Calculated properties

Task: estimate the r2SCAN molecular dynamics result for the recoil ejection of SiF from the surface of initially bare β-Si3N4(10-10), then modified (added HF: 0.8 per nm²) (15.37 eV center-of-mass recoil of SiF along the outward normal, with its Si atom 1.58 Å below the highest atom and 3 Si-N bonds to the substrate, cell area 1.32 nm², T = 0 K, one trajectory).
Answer: max. SiF restoring force 10.3 eV/Å, Δz(SiF) at peak force 0.86 Å, polar angle of the SiF flight direction upon escape from the surface 11 degrees, translational kinetic energy of SiF parallel to the surface at the moment of escape 0.04 eV, internal (rotational + vibrational) kinetic energy of the ejected SiF as it comes clear 0.09 eV and E_kin of the slab at the instant the ejected SiF clears the surface 1.42 eV